Calculated properties

Task: estimate the DFT (r2SCAN) result for an O vacancy with added NH near the interface of amorphous HfO2 on amorphous In2O3 (0.0 Å into the amorphous HfO2 from interface 1) (remark: one site in one model; the glass itself may hold the carrier; the passivant doesn't stay bonded at the defect; the defect moves or rebonds away from this site; includes a wider rearrangement of the stack; the same calculation in HSE06 missed its lab check).
Answer: Fermi level above the amorphous In2O3 VBM at which charge states +3 and 0 have equal formation energy 0.87 eV